{"compound": "amorphous HfO2 film surface with an areal OH density of 6.7/nm²", "system": "bis(tert-butylimido)bis(dimethylamido)molybdenum adsorbed, 2.39 nm² cell", "method": "transition-state theory on optB88-vdW//r²SCAN+rVV10", "remark": "not checked against measurements; one patch of a glass that a learned potential made", "Arrhenius Ea for molecular desorption at 250 °C [eV]": 1.55, "common logarithm of k_des in s⁻¹ for the molecularly adsorbed species leaving intact at 150 °C": 5.0, "common logarithm of k_des in s⁻¹ for the molecularly adsorbed species leaving intact at 250 °C": 8.5, "common logarithm of k_des in s⁻¹ for the molecularly adsorbed species leaving intact at 350 °C": 10.9, "common logarithm of k_des in s⁻¹ for the molecularly adsorbed species leaving intact at 450 °C": 12.6}